{"compound": "A-La₂O₃", "system": "Sr-H pair (Sr(La)–Hᵢ), in its lowest form at each charge", "method": "HSE06", "remark": "the pair may not be bound; not checked against measurements", "ΔE_form at ε_vol = -1.5% (hydrostatic), q = -2, EF at VBM [meV]": 76, "ΔE_form at ε_vol = +1.5% (hydrostatic), q = -2, EF at VBM [meV]": -87, "ΔE_form (-2% biaxial strain, (001) plane, q = -2, EF at VBM) [meV]": 190, "ΔE_form (+2% biaxial strain, (001) plane, q = -2, EF at VBM) [meV]": -434, "formation enthalpy change of the defect in charge state -2 with uniaxial loading along [100] to -1% strain, preferred orientation, Fermi energy at the valence-band edge [meV]": -54, "formation enthalpy change of the defect in charge state -2 with uniaxial loading along [100] to +1% strain, preferred orientation, Fermi energy at the valence-band edge [meV]": -59}
{"compound": "an extra Rh atom in amorphous SiO2 of ordinary density, built by bond switching", "system": "charge +3, Fermi level at mid-gap, mean over cells' lowest sites", "method": "r²SCAN", "remark": "not checked against measurements; the glass is a bond-switching model", "solution energy referenced to bulk Rh [eV]": 10.86, "solution energy referenced to the isolated Rh atom [eV]": 5.45}
{"compound": "Hf1 O2", "space_group": "#29", "system": "W substitutional on Hf (W(Hf)), charge 0, spin 1, about C1 symmetry, nucleus: O with 1 W at 2.04 Å and 2 Hf at 2.13 to 2.14 Å, 2.04 Å from the atom with the most spin", "method": "PBEsol on HSE06 geometries", "remark": "the electron may be partly the host's own", "isotropic ¹⁷O hyperfine constant A_iso [MHz]": 2.81, "A_dip(¹⁷O) (A∥ = A_iso + 2A_dip) [MHz]": 2.28, "¹⁷O CQ [MHz]": 2.63, "spin density integrated over the atom's Voronoi cell [electrons]": 0.084}
{"compound": "clean (111) surface of platinum", "system": "Al atom (in CH3Al; bonded to C, and to 3 Pt of the surface) of reacted AlMe3 (split into CH3Al (on Pt) and 2 × CH3 (on Pt)), coverage 0.94 per nm²", "method": "r2SCAN ΔSCF on r2SCAN+rVV10 geometries", "remark": "its lab check passed, but had no case like this; its calibration, in a metal, may not carry over; other products may be lower", "binding energy of the Al 2p3/2 photoemission line (zero at the Fermi level, calibrated using one measured line) [eV]": 72.37}
{"compound": "wurtzite GaN", "space_group": "#186", "system": "Ca-Si pair (Ca(Ga)–Si(Ga)), charge +1, spin 1/2, about C1 symmetry, nucleus: Ca with 4 N at 2.20 to 2.26 Å, part of the defect, 2.26 Å from the atom with the most spin", "method": "HSE06", "remark": "the isotropic part lacks core polarization", "isotropic ⁴³Ca hyperfine coupling a [MHz]": -16.1, "anisotropic ⁴³Ca hyperfine constant b (A∥ = a + 2b) [MHz]": -6.83}
{"compound": "gas-phase reaction Ga(CH₃)F₂ + HF → GaF₃ + CH₄", "method": "ωB97M-V//ωB97X-D3(BJ)", "remark": "this method missed its lab check on activation energies", "298 K activation enthalpy for the singlet channel measured from the separated-reactant asymptote [kJ mol⁻¹]": 47.3}
{"compound": "wurtzite AlN", "system": "Ge-Si pair (Ge(Al)–Si(Al)), charge -1, spin 1/2, about Cs symmetry, nucleus: Si with 4 N at 1.68 to 1.81 Å, part of the defect, 3.47 Å from the atom with the most spin", "method": "DD-PBE0 on HSE06 geometries", "remark": "this charge is never the stable one; the isotropic part lacks core polarization", "A_iso(²⁹Si) [MHz]": 0.74, "anisotropic part b of the silicon-29 hyperfine interaction (where A∥ = a + 2b) [MHz]": -1.16}
{"compound": "am-InGaZnO₄", "system": "In atom (neighbours O at 2.08, 2.10, 2.12, 2.18 and 2.23 Å; nearest metal Ga at 2.98 Å; 2.53 Å from the defect) at an O vacancy (charge +2; the missing O was bonded to 1 In, 1 Ga and 2 Zn; nearest metals Zn at 1.9 Å, Ga at 2.0 Å, Zn at 2.4 Å, In at 2.5 Å and Ga at 3.2 Å)", "method": "r²SCAN", "remark": "such values missed their lab check, which had only other elements; a learned potential made the glass", "nuclear quadrupole interaction constant C_Q(¹¹⁵In) [MHz]": 221, "EFG asymmetry parameter η": 0.63}
{"compound": "one H atom on free-standing monolayer h-BN, four-atom hole around one B (that B and its three neighbours removed)", "method": "transition-state theory on rev-vdW-DF2 on r2SCAN+rVV10 geometries", "remark": "not checked against measurements; bonds of the sheet break open; only between two bound sites, not for getting free; leaving the opening costs more; rough, by a factor of ten or more; no tunnelling", "log₁₀ of the rate in s⁻¹ of crossing the membrane's permeation barrier from the landing site (T = 25 °C)": 10.4, "log₁₀ of the rate in s⁻¹ of crossing the membrane's permeation barrier from the landing site (T = 400 °C)": 11.9}
{"compound": "clean In-adatom InN(0001̄)-(2×2) surface", "system": "reaction GaCl(g) → GaCl* (adsorption of a growth species), 1.30 nm² cell", "method": "r2SCAN+rVV10", "remark": "not checked against measurements; a bond of the slab itself opens", "adsorption energy Ead (more negative means stronger binding) [eV]": -3.38}
{"compound": "uncoated NiAl(110) substrate", "system": "ordered monolayer of the amine C6H7N (R-NH2 → RNH2*, R = phenyl), 4.33 molecules per nm², 2 per cell", "method": "rev-vdW-DF2", "remark": "this kind of calculation missed its lab check; such tilts were far too large", "average tilt of the tails away from the perpendicular to the surface [degrees]": 31}
{"compound": "otherwise H-terminated 4H-SiC(0001̄) with bilayer steps", "system": "reaction SiF4(g) → SiF3* + F* (dissociative adsorption; SiF3 goes to the Si atom and F to the C atom) at an atom of a step's edge and the lower terrace's nearest (bare Si and bare C), 2.62 nm² cell", "method": "r2SCAN+rVV10", "d_Si-Si (new bond, final state) [Å]": 2.37, "F-C bond length of the newly formed bond in the product [Å]": 1.47}
{"compound": "Ru diffusion along the coincidence interface of Cu(111) with Ti(0001)", "system": "matched at 4:3 surface cells, rotated by 30°, Ti strained by -0.6% and -0.6%", "method": "r²SCAN", "remark": "this method missed its lab check; an idealized interface; metastable, as the host can rebuild around the defect; the defect probably lies lower away from the interface", "ruthenium interstitial or interstitialcy migration barrier in the [1̄01] direction [eV]": 0.35, "ruthenium interstitial or interstitialcy migration barrier in the [12̄1] direction [eV]": 0.35}
{"compound": "Ni", "space_group": "#225", "system": "unsupported (110) film with a thickness of 0.73 nm, made, 6 atomic layers", "method": "r2SCAN on rescaled PBEsol geometries", "remark": "not checked against measurements", "energy per atom relative to the bulk crystal at 0 K [eV per atom]": 0.443, "surface excess energy based on nominal area at 0 K [J m-2]": 2.49}
{"compound": "α-In₂Se₃-type monolayer In₂SeTe₂ (Se-In-Te-In-Te, bottom to top)", "system": "the polar form is the one with its fourfold metal below, in the reversed form with its fourfold metal above, on the polar form's lattice", "method": "LDA", "remark": "not checked against measurements", "VBM relative to the vacuum level above [eV]": -4.688, "conduction band minimum relative to the top vacuum level [eV]": -4.072}
{"compound": "amorphous In-Zn mixed oxide with a molar In-to-Zn ratio of 2:1", "system": "O atom (bonded to 2 In and 2 Zn; 3.59 Å from the defect) at interstitial H (charge +1; as a hydroxyl; nearest metals Zn at 2.4 Å, In at 2.6 Å, In at 2.8 Å, In at 2.8 Å and In at 3.4 Å)", "method": "HSE06 on r2SCAN geometries", "remark": "such values missed their lab check; a learned potential made the glass; includes a lasting rearrangement of the glass", "¹⁷O NMR quadrupolar coupling parameter C_Q [MHz]": -2.70}
{"compound": "cubic diamond (C)", "system": "Al-Si pair (Al(C)–Si(C)), in its lowest form at each charge", "method": "r²SCAN", "remark": "the pair may not be bound", "relaxation volume for q = -1, EF at the VBM [Å^3]": 19.7, "relaxation volume for q = -1, EF at the CBM [Å^3]": 18.9, "strain derivative of the defect formation energy, dE_f/dε, for biaxial tension in the (001) plane, q = -1, EF at the VBM [meV/%]": -992, "rate of change of the formation energy with uniaxial-stress tensile strain along [110], q = -1, Fermi energy at the valence band edge, lowest value over orientations [meV/%]": -521, "max. dE_f/dε over orientations (uniaxial stress ∥ [110], tensile ε > 0, q = -1, EF = E_VBM) [meV/%]": -458}
{"compound": "interstitial oxygen in amorphous indium gallium zinc oxide (In:Ga:Zn = 2:1:3)", "system": "at a site where it rests at charge 0 as a peroxide ion, with O bonded to Zn at 1.98 Å, Zn at 2.06 Å, Zn at 2.07 Å, and O bonded to Zn at 1.92 Å, In at 2.20 Å", "method": "DD-PBE0", "remark": "a learned potential made the glass; not checked against measurements, and a related check on crystals missed; a single hole may be bound too weakly; one site in one model", "E_CBM - E(−1/0) [eV]": 0.74, "E_CBM - E(−2/−1) [eV]": 1.53, "E(−1/0) - E_VBM [eV]": 2.27, "E(−2/−1) - E_VBM [eV]": 1.49}
{"compound": "Si2 Ti1", "space_group": "#63", "system": "interstitial I (Iᵢ), I takes a site of Si and pushes that atom out, under 1 bar each of HI and H2, if no compound forms", "method": "PBEsol on rescaled r2SCAN geometries", "remark": "not checked against measurements; the lowest interstitial has a host atom off its site, which may take a high barrier to reach; the small cell strains the interstitial, raising its energy", "log10 of the equilibrium concentration of dissolved I in atoms per host atom at 100 °C": -119.5, "log10 of the equilibrium concentration of dissolved I in atoms per host atom at 400 °C": -68.7, "log10 of the equilibrium concentration of dissolved I in atoms per host atom at 800 °C": -45.1}
{"compound": "substrate-free ZrO₂ film 8 cation layers thick, cut parallel to the (112) plane of the tetragonal P42/nmc crystal", "system": "indexed on a 3.6 × 3.6 × 5.2 Å cell, with 3 HF taken up on each face per 37 Å² cell", "method": "r2SCAN+rVV10", "remark": "not checked against measurements; the bare film is only metastable; it may have no barrier to the lower form; only metastable", "reaction energy per HF taken up by the bare film (negative if exothermic) [eV]": -2.201}
{"compound": "quartz (SiO₂)", "space_group": "#154", "system": "Pb substitutional on Si (Pb(Si)), charge -1, spin 1/2, about C1 symmetry, nucleus: O with 1 Si at 1.58 Å and 1 Pb at 2.13 Å, 2.13 Å from the atom with the most spin", "method": "r2SCAN on HSE06 geometries", "remark": "the sign means little, as η is near 1", "¹⁷O CQ [MHz]": 4.02}
{"compound": "gas-phase ligand-exchange reaction Nb(N(CH₃)₂)5 + Al(CH₃)₃ → Nb(N(CH₃)₂)4(CH₃) + Al(N(CH₃)₂)(CH₃)₂", "method": "ωB97M-V//ωB97X-D3(BJ)", "remark": "not checked against measurements; the saddle lies below the separated products", "298 K activation enthalpy for the singlet channel measured from the separated-reactant asymptote [kJ mol⁻¹]": -34.1}
{"compound": "Ni1 Si1", "space_group": "#62", "system": "As_Si–O_Ni pair with O off-center, MnP type structure, 96-site supercell, 4.28 Å apart, on lattice sites 3.93 Å apart, sharing no host neighbours, O beside 3 Si", "method": "r²SCAN", "relaxation volume difference ΔΩ_rel (pair minus sum of isolated defects) [Å^3]": -0.1, "greatest distance moved by a host atom [Å]": 0.33, "net Bader charge of arsenic [e]": -0.09, "shortest As-Ni interatomic distance [Å]": 2.27, "off-centre shift of arsenic relative to its lattice site [Å]": 0.07, "net Bader charge of oxygen [e]": -1.73}
{"compound": "c-In₂O₃", "system": "Ir substitutional on In (Ir(In)), charge +3, spin 3/2, on the In site with 6 O at a mean 2.18 Å, about S6 symmetry, nucleus: In with 6 O at 2.16 to 2.24 Å, 5.08 Å from the atom with the most spin, mean of 6 alike", "method": "HSE06", "remark": "the isotropic part lacks core polarization", "smallest-magnitude principal value of the ¹¹⁵In hyperfine tensor [MHz]": -3.75, "principal ¹¹⁵In hyperfine coupling constant of intermediate magnitude [MHz]": -4.00, "largest-magnitude principal value of the ¹¹⁵In hyperfine tensor [MHz]": -4.12}